Computed values

nickel monoaluminide [R-3m], (10-10) surface, slab thickness = 7.1 Å; r2SCAN+rVV10; density of states within about 0.2 eV of the Fermi energy 0.516 states/eV per atom
BaIn4 [I4/mmm], (100) surface, slab thickness = 7.4 Å; r2SCAN; density of states within about 0.2 eV of the Fermi energy 0.678 states/eV per atom
C2Hf3N [Immm]; AM05; density of states within about 0.2 eV of the Fermi energy 0.180 states/eV per atom
ZrSnS2Se2 [Pm]; PBE+D3(BJ); density of states within about 0.2 eV of the Fermi energy 0.170 states/eV per atom